TiSHCl (R3m) (biaxially strained by +0.8% in the (0001) plane) was studied in TM, where its hole mass (harmonic mean over directions) equals 1.085 m_e.
W4Se5S3 (Cm) was studied in rev-vdW-DF2, where its hole mass (harmonic mean over directions) equals 0.839 m_e.
wurtzite CdTe (P63mc) was studied in DFT (LDA), where its hole mass (harmonic mean over directions) equals 0.158 m_e. Experiment gives CdTe (zincblende, F-43m) a hole mass of 0.66 m_e (77 K).
C4H4N8O2 (P2_1/c) (uniaxial [001] strain of +2.4%, laterally clamped) was studied in r2SCAN+D3(BJ) (remark: doubtful), where its hole mass (harmonic mean over directions) equals 3.579 m_e.
Within r2SCAN+D3(BJ), anorpiment (arsenic trisulfide) (P-1) (pressure: 2 GPa) is found to have a hole mass (harmonic mean over directions) of 1.154 m_e and a median energy of the optical transitions of 5.164 eV.
Within HLE17, CdSrGeSe4 (Ama2) is found to have a hole mass (harmonic mean over directions) of 0.906 m_e.
AgGaOS (P21/c) was studied in WC, where its hole mass (harmonic mean over directions) equals 0.989 m_e.
Al3PO7 (R3m) was studied in PBEsol+D3(BJ), where its hole mass (harmonic mean over directions) equals 2.829 m_e.
C20H14N4 (P-1) (pressure: 3 GPa) was studied in PBEsol+D3(BJ) (remark: doubtful), where its hole mass (harmonic mean over directions) equals 1.673 m_e.
BiCuSeTe (R-3m) was studied in DFT (LDA) (remark: doubtful: the gap is so narrow that the bands may be inverted), where its hole mass (harmonic mean over directions) equals 0.225 m_e.
NbTaZnPb3O9 (P3m1) was studied in DFT (PBEsol), where its hole mass (harmonic mean over directions) equals 0.735 m_e.
Within MS0, SrAg2S2 (P-3m1) is found to have a hole mass (harmonic mean over directions) of 0.470 m_e.
the sodium lithium zinc oxide NaLiZnO2 (P3m1) (uniaxial [0001] strain of -3.6%, laterally clamped) was studied in DFT (LDA), where its hole mass (harmonic mean over directions) equals 1.120 m_e, its energy relative to the unstrained cell equals 6.989 meV/atom and its uniaxial stress, positive in tension equals -5.413 GPa.
Within DFT (r2SCAN), FrAgCu2S2 (C2/c) (P-1 order) is found to have a hole mass (harmonic mean over directions) of 0.734 m_e and an energy relative to the C2/m order with 67% unlike pairs of 1.473 meV/atom.
Within DFT (r2SCAN), the gold scandium indium sulfide Au2ScInS4 (P222_1) is found to have a hole mass (harmonic mean over directions) of 0.681 m_e.
PtTiS3Se (Pm) was studied in rev-vdW-DF2 (remark: doubtful: the gap is so narrow that the bands may be inverted), where its hole mass (harmonic mean over directions) equals 0.644 m_e.
YS2 (P21/c) was studied in r2SCAN+SOC (remark: doubtful), where its hole mass (harmonic mean over directions) equals 0.286 m_e.
KCN5O2 (Cc) (biaxially strained by -0.5% in the (001) plane) was studied in hybrid DFT (HSE06) (remark: doubtful), where its hole mass (harmonic mean over directions) equals 2.837 m_e.
Within TM, InAl2Cu4BS8 (C2) (biaxially strained by +1% in the (001) plane) is found to have a hole mass (harmonic mean over directions) of 0.895 m_e.
Within SG4, Zn4SSe3 (Amm2) is found to have a hole mass (harmonic mean over directions) of 0.249 m_e.
Within LAK, herzenbergite (tin monosulfide) (biaxially strained by -0.8% in the (001) plane) is found to have a hole mass (harmonic mean over directions) of 0.653 m_e. Measurements on unstrained SnS (orthorhombic, Pnma) find a hole mass of 0.95 m_e (density-of-states).
Within TM, the rubidium copper magnesium sulfide RbCuMgS2 (Cmme) (remark: doubtful) is found to have a hole mass (harmonic mean over directions) of 0.888 m_e.
Within mBEEF, C3H6N10O3 (P1) (at 2 GPa) is found to have a hole mass (harmonic mean over directions) of 1.926 m_e.
C6H6BFO2 (P2_1/c) was studied in r2SCAN+D3(BJ) (remark: doubtful: two programs disagree under rVV10), where its hole mass (harmonic mean over directions) equals 3.699 m_e.
C4Cl3CoO4Ge (R3) was studied in rVV10 (remark: doubtful), where its hole mass (harmonic mean over directions) equals 8.201 m_e.
Within MS-B86bl, orthorhombic tridymite (silica) (C222_1) (ε_[100] = +2%, uniaxial) (remark: doubtful) is found to have a hole mass (harmonic mean over directions) of 1.975 m_e.
Within DFT (PBEsol), the zinc aluminum selenide Zn3Al2Se6 (R3) is found to have a hole mass (harmonic mean over directions) of 0.803 m_e.
PtCs2TeO6 (P-3m1) was studied in r2SCAN-L (remark: doubtful), where its hole mass (harmonic mean over directions) equals 7.151 m_e.
cubic strontium stannate (+3% biaxial strain parallel to (111), zero out-of-plane strain) was studied in AM05, where its hole mass (harmonic mean over directions) equals 1.135 m_e, its energy relative to the unstrained cell equals 24.27 meV/atom and its mean in-plane stress, positive in tension equals 9.333 GPa.
Within non-SCC DFTB+LJ (tight binding), monoclinic benzene (C6H6) (pressure: 2 GPa) (remark: doubtful) is found to have a hole mass (harmonic mean over directions) of 8.510 m_e.
Within GLLB-SC, C4H4O2 (P-1) (at 2 GPa) is found to have a hole mass (harmonic mean over directions) of 2.928 m_e.
Within DFT (PBEsol), the barium scandium bismuth oxide Ba2ScBiO6 (Fm-3m) (remark: doubtful) is found to have a hole mass (harmonic mean over directions) of 1.125 m_e.